DFT results

cubic thorium dioxide (110)/cubic barium stannate (110) stack, coincidence cell 4 | r²SCAN+rVV10 with HSE06 band edges | valence offset (film less substrate) -0.128 eV | conduction offset (film less substrate) 3.32 eV
Fm-3m MgSe(100) on P4mm BaTiO3(100), fit 3 | r²SCAN+rVV10 | work of separation 0.786 J/m² | shortest distance across 2.05 Å | interface dipole 0.238 eV